{"compound": "Zn2As3I", "space_group": "C2/c", "method": "PBE", "separation of the closest pair of atoms [Å]": 2.456}
{"compound": "InBr3", "system": "free-standing 2D crystal", "method": "PBE+D3", "ω_max(Γ) of the simulation cell [cm⁻¹]": 218.2}
{"compound": "Ti3S5Se", "space_group": "P3m1, no. 156", "method": "GFN1-xTB (tight binding)", "remark": "doubtful: it relaxed to a cell whose proportions differ from the given one's by over 8%", "electronic DOS in a window of about ±0.4 eV centered on the Fermi energy [states/eV per atom]": 0.663}
{"compound": "ordered PbS0.25Se0.75(110) surface", "space_group": "P4/mmm, no. 123", "system": "6.0 Å thick", "method": "PBEsol", "ionization potential (IP) [eV]": 4.38}
{"compound": "Au2CdHfSn2", "space_group": "R3m", "system": "(11-20) surface, 6.9 Å film", "method": "PBE", "⟨dNN⟩ [Å]": 2.807, "separation of the film's two opposite outermost atomic planes [Å]": 5.133, "separation of the closest pair of atoms [Å]": 2.689}
{"compound": "CdSnTe2", "space_group": "P2/m, no. 10", "method": "PBE", "lattice parameter along the a axis [Å]": 6.262, "unit cell dimension b [Å]": 6.262, "lattice parameter c [Å]": 9.882}
{"compound": "ScCu2PS2(100) surface", "space_group": "I4/mmm, no. 139", "system": "3.7 Å thick", "method": "PBEsol", "⟨dNN⟩ [Å]": 2.267, "separation of the film's two opposite outermost atomic planes [Å]": 3.921, "separation of the closest pair of atoms [Å]": 2.155}
{"compound": "BaCdPF(100) surface", "space_group": "P4/nmm, no. 129", "system": "13.1 Å thick", "method": "MACE-MPA-0 (machine-learned potential)", "surface energy [J/m²]": 0.61}